Calculated properties

PBEsol gives a sheet of Ga8SeS7 (remark: doubtful: the cell and its end members may not have kept one structure) an energy of mixing from GaS and GaSe as such sheets of 1.921 meV/atom.